* TlIF (space group C2/m): DD-r²SCANH with spin-orbit coupling calculated bandgap energy 3.64 eV